TiN(100) after 2.8 per nm² N-to-3 Cl replacements on the bare surface, recoil ejection of Ti from the surface, Ti kicked along the outward surface normal with 9.7 eV, bonded by 1 Ti-N and 4 Ti-Cl bonds, 0.48 Å beneath the topmost atom, 0.71 nm² supercell, T = 0 K, single trajectory | r²SCAN molecular dynamics | upward displacement of the Ti atom at 83.67 fs: 3.51 Å | upward displacement of the Ti atom at 106.13 fs: 4.00 Å | upward displacement of the Ti atom at 131.39 fs: 4.51 Å | upward displacement of the Ti atom at 159.46 fs: 5.02 Å